With r2SCAN+rVV10 with HSE06 band edges, we obtain for a Te vacancy defect in Cd4Te3S (Pmn2_1) (on the 2a site, fractional coordinates 0, 0.16, 0.62) (remark: further charges may be stable) a zero-phonon line for electron capture in charge state +1 of 1.22 eV, a Franck-Condon shift dFC for capture of an electron by a center of charge +1 of 0.70 eV, an average phonon energy ⟨ħω⟩ for electron trapping at a defect of charge +1 of 12 meV, a lower bound to the Huang-Rhys S factor for electron capture at a centre in charge state +1 of 59.0, a classical barrier height Eb for radiationless electron capture at defect charge +1 of 0.10 eV and a photoluminescence peak energy for radiative recombination of a conduction-band electron with the defect in charge state +1 of 0.52 eV.